Simulation summary

DFT-r2SCAN predicts that Li3SmBi2S6 (C2/m) has an electron mass 3° off the a-axis of 0.38 m₀, an electron effective mass along the b axis of 0.42 m₀ and an effective electron mass at 3° to the ab-plane normal of 4.5 m₀. r²SCAN+rVV10 predicts that Ag3NbF8 (C222) has an electron effective mass along the b axis of 10 m₀, an electron mass parallel to the a-axis of 12 m₀ and a me*[001] of 19 m₀.